A (10-10)-oriented surface of Zr3NiCu2Al3 (P-62m) (11.2-Å-thick slab) was studied in DFT-LDA, where its D(E) averaged from about 0.2 eV below to about 0.2 eV above EF equals 0.731 states/eV per atom.
A neutral tin vacancy in Zr4AuSnC2 (P-6m2) (supercell of 32 atoms) was studied in r2SCAN meta-GGA, where its mean outward relaxation of the nearest neighbours around the defect equals -0.011 angstrom and its max. displacement of host atoms equals 0.063 angstrom.
The (100) surface of Ca2CdSbBi (Cmc21) (9.3 Å film) was studied in DFT-LDA (remark: doubtful: it includes the strain energy of another functional's geometry), where its γ_surf equals 0.88 J/m^2.
Within BEEF-vdW, In6GaAs2PSb4 (Cm) (remark: doubtful: it includes the strain energy of another functional's geometry) is found to have a formation energy per atom of -0.12 eV per atom.
A tin substitutional on iron in Fe2Al3Si (Fd-3m) (1 out of 8) was studied in mTASK, where its D(E) averaged from about 0.4 eV below to about 0.4 eV above EF equals 0.414 states/eV per atom.
The (001) surface of CrSbS3 (Pnma) (12.5 Å film) was studied in r2SCAN+rVV10, where its electron affinity equals 4.41 eV.
Within r2SCAN+SOC, a strontium substitutional on magnesium in MgW2O6 (Pmn21) (1 out of 4) is found to have a D(E) averaged from about 0.4 eV below to about 0.4 eV above EF of 0.272 states/eV per atom.
Within PET-MAD-S 1.6 (machine-learned potential), a (11-20)-oriented surface of IrPd5 (P-6m2) (4.1-Å-thick slab) is found to have a γ_surf of 1.96 J/m^2.